crystal  symmetry  case  method  remark  result
TiNi₅Sb  No. 123  at the lattice parameters of TiPd₅Sb  DFT (r2SCAN)  -  mean nearest-neighbor separation 2.646 Å; mean radius of the first coordination shell around the nickel site 2.719 Å
ordered Mg₀.₇₅Zn₀.₂₅O  No. 221  (001) plane strained biaxially by +2%, remaining dimensions unchanged  DFT (r2SCAN)  -  mean nearest-neighbor separation 2.109 Å; min. O–1NN distance 2.109 Å; first-shell O bond distance (max.) 2.151 Å
SrCuSeF  P4/nmm  on the lattice of SrCuSF  DFT (r2SCAN)  -  mean nearest-neighbor separation 2.450 Å; mean Se-site bond distance (CN = 4) 2.470 Å
ordered In₀.₇₅Al₀.₂₅P  No. 121  at the lattice parameters of In₃AlAs₄  DFT (PBEsol)  -  mean nearest-neighbor separation 2.528 Å; mean P-site bond distance (CN = 4) 2.592 Å
LuCoC₂  No. 38  +1.5% shear deformation between [001] and [010]  DFT (r2SCAN)  -  mean nearest-neighbor separation 1.800 Å; min. C–1NN distance 1.376 Å; first-shell C bond distance (max.) 1.376 Å
Lu₂OSeF₂  No. 166  (112̄0) plane strained biaxially by +2%, remaining dimensions unchanged  DFT (r2SCAN)  -  mean nearest-neighbor separation 2.357 Å; min. F–1NN distance 2.237 Å; first-shell F bond distance (max.) 2.551 Å
Sr₂CdO₂ClBr  No. 107  at the lattice parameters of Sr₂ZnO₂ClBr  DFT (r2SCAN)  -  mean nearest-neighbor separation 2.476 Å; mean Cd-site bond distance (CN = 4) 2.041 Å
MgRuO₄  No. 30  (001) plane strained biaxially by +1.6%, remaining dimensions unchanged  DFT (r2SCAN)  -  mean nearest-neighbor separation 1.890 Å; min. Mg–1NN distance 2.046 Å; first-shell Mg bond distance (max.) 2.124 Å
Au₅Al  No. 123  at the lattice parameters of Pt₅Al  DFT (r2SCAN)  -  mean nearest-neighbor separation 2.694 Å; mean Au-site bond distance (CN = 12) 2.788 Å
3R-molybdenum disulphide  -  ε = +3% along [112̄0], all other strain components zero  rev-vdW-DF2  -  mean nearest-neighbor separation 2.408 Å; min. Mo–1NN distance 2.407 Å; first-shell Mo bond distance (max.) 2.429 Å
VTiSiC₃  No. 156  +1.2% shear deformation between [112̄0] and [11̄00]  DFT (r2SCAN)  -  mean nearest-neighbor separation 1.922 Å; min. Ti–1NN distance 1.999 Å; first-shell Ti bond distance (max.) 2.111 Å
Li2BaSrAs2  P-3m1  on the lattice of Li2BaSrP2  DFT (r2SCAN)  -  mean nearest-neighbor separation 2.805 Å; mean As-site bond distance (CN = 3) 2.565 Å
CaPtCN  No. 129  at the lattice parameters of CaNiCN  DFT (r2SCAN)  -  mean nearest-neighbor separation 1.756 Å; mean Pt-site bond distance (CN = 4) 2.196 Å
MoMn₂Al  No. 225  (001) plane strained biaxially by -4.5%, remaining dimensions unchanged  DFT (r2SCAN)  doubtful  mean nearest-neighbor separation 2.580 Å; min. Mn–1NN distance 2.580 Å; first-shell Mn bond distance (max.) 2.580 Å
Ru₇Al₂  No. 164  at the lattice parameters of Fe₇Al₂  DFT (PBEsol)  -  mean nearest-neighbor separation 2.383 Å; mean radius of the first coordination shell around the ruthenium site 2.542 Å
BaAlGaB₂O₇  No. 146  ε = +2.4% along [112̄0], all other strain components zero  DFT (r2SCAN)  -  mean nearest-neighbor separation 1.571 Å; min. Ga–1NN distance 1.753 Å; first-shell Ga bond distance (max.) 1.874 Å